r2SCAN meta-GGA predicts that monoclinic Nb<sub>2</sub>TiTe<sub>4</sub> in C2/m, No. 12 has a ΔH<sub>f</sub> of -0.66 eV atom⁻¹.
r²SCAN+rVV10 predicts that triclinic C<sub>8</sub>H<sub>8</sub>Br<sub>2</sub>CdN<sub>2</sub>S<sub>2</sub> in P-1, No. 2 has an average volume of nitrogen atoms by Bader partitioning of 14.0 Å3, an average volume of hydrogen atoms by Bader partitioning of 6.6 Å3, an average volume of cadmium atoms by Bader partitioning of 16.9 Å3, an average volume of carbon atoms by Bader partitioning of 9.7 Å3, an average volume of sulfur atoms by Bader partitioning of 24.1 Å3 and an average volume of bromine atoms by Bader partitioning of 37.3 Å3.
r2SCAN meta-GGA gives tetragonal CuPtTi in I4mm, No. 107 a L* (CIELAB colour) of 72, a redness (a*) of 2, a colour coordinate b* of -8 and a CIELAB chroma of 8.
r2SCAN meta-GGA gives B11 AgTi in P4/nmm, No. 129 an intraband plasma frequency of 3.70 eV, a Fermi velocity v<sub>F</sub> (rms) of 3.95 ×10⁵ m/s, a product of electrical resistivity ρ and carrier mean free path λ of 14.8 ×10⁻¹⁶ Ω m², a smallest principal plasma frequency of 3.03 eV, a maximum plasma frequency of 3.99 eV and a product of bulk resistivity and mean free path (ρ<sub>0λ</sub>) along the optimal axis of 12.9 ×10⁻¹⁶ Ω m².
r2SCAN meta-GGA predicts that BaSrCa2In4 in R-3m has an imaginary part of the interband dielectric function at 3 eV of 5.8 and an imaginary part of the interband dielectric function at 5 eV of 4.4.
r²SCAN+rVV10 gives hexagonal InSr<sub>3</sub>O in P6<sub>3</sub>/mmc, No. 194 a resistivity × MFP, worst axis of 52.5 ×10⁻¹⁶ Ω m² and a transport spin polarisation of -57 %.
r²SCAN+U predicts that trigonal AlMnNaF<sub>6</sub> in P-31c, No. 163 has a maximum spin moment within an atomic sphere of 4.33 μB, an average spin splitting in the highest 1 eV of occupied states of 0.002 eV, a mean spin-splitting energy over the first 1 eV of the unoccupied bands of 0.001 eV and an energy of the lowest competing magnetic order relative to the lowest altermagnetic order of 0.2 meV per magnetic atom.
r2SCAN meta-GGA predicts that NiRh2InC in P4/mmm has an elastic shear modulus of 63.6 GPa, a Young's modulus of 174 GPa, a Poisson ratio of 0.37, a density of 10.1 g/cm³, a bulk modulus of elasticity of 222 GPa and a universal anisotropy of 0.81.